Calculated properties

Task: estimate the r2SCAN result for (V_O + 2F) near the interface of 4H-SiC(0001) with overlying Al$_{2}$O$_{3}$ (0.8 Å into the amorphous Al2O3 from interface 1, the Si face, (0001), of 4H-SiC against Al2O3) (remark: one site in one model; includes a wider rearrangement of the stack; not checked against measurements).
Answer: binding energy (positive if bound) relative to 2 separate atoms of interstitial F 2.8 Å into the amorphous Al2O3 (Fermi level at mid-gap of 4H-SiC) 1.52 eV and binding energy (positive if bound) relative to 2 separate atoms of interstitial F 2.8 Å into the amorphous Al2O3 (Fermi level at the CBM of 4H-SiC) -1.08 eV